Simulation summary

1. Si3N4 layer on the (001) surface of silicon, N atom (bonded to 3 Si at 1.71 to 1.79 Å; 4.9 Å from the defect's centre; 0.2 Å into the amorphous Si3N4 from the interface) at interstitial H (charge -1; 0.8 Å into the Si from the interface) in a stack: HSE06 ΔSCF (remark: atoms' shifts narrowly missed their lab check; one small model of the interface) N 1s core-level shift relative to the same atom in the defect-free structure -0.31 eV
2. (-111)-oriented monoclinic HfO2 after surface hydroxylation (2.3 × 10¹⁴ terminal and 2.3 × 10¹⁴ bridging OH groups/cm²), N atom (in C4H12N2Zr; bonded to 2 C and Zr) of the adsorbed product of the step O-H* + O-Zr(NMe2)3* → (O)2Zr(NMe2)2* + HNMe2 (earlier: Zr(NMe2)4 binds at O-H and loses NMe2 as HNMe2), coverage 0.76 per nm²: r2SCAN ΔSCF on r2SCAN+rVV10 geometries (remark: not checked against measurements; the product may have lower forms) N 1s binding energy shift with respect to N bound to 2 C and one Zr in gas-phase TDMAZr -0.24 eV, ΔEB(N 1s), initial-state part (vs. N bound to 2 C and Zr in gas-phase Zr(NMe2)4) 0.66 eV, screening contribution to the N 1s binding-energy shift relative to N bonded to 2 C and Zr in tetrakis(dimethylamido)zirconium vapour -0.90 eV
3. α-cristobalite SiO2(101) surface with 4.9 single silanol groups per nm², N atom (in C6H17N3Zr; bonded to 2 C and Zr; one of 2 alike) of the adsorbed product of the step O-Zr(NMe2)3* + O → O-Zr(NMe2)2(NMeCH2)* + OH (earlier: Zr(NMe2)4 binds at O-H and loses NMe2 as HNMe2), coverage 0.61 per nm²: HSE06 ΔSCF on r2SCAN+rVV10 geometries (remark: not checked against measurements; the product may have lower forms) N 1s binding energy shift with respect to N bound to 2 C and one Zr in gas-phase TDMAZr -0.14 eV
4. (-111)-oriented monoclinic ZrO2 after surface hydroxylation (4.5 × 10¹⁴ OH/cm² in bridging sites), N atom (in C4H12NSi; bonded to 2 C and Si, and to Zr of the surface) of the adsorbed product of the step O-H* + SiH2(NEt2)2 → O-SiH2(NEt2)* + HNEt2, coverage 0.75 per nm²: PBEsol ΔSCF on r2SCAN+rVV10 geometries (remark: not checked against measurements; the product may have lower forms) N 1s core-level BE shift referenced to N bonded to 2 C and Si in the isolated BDEAS precursor -0.04 eV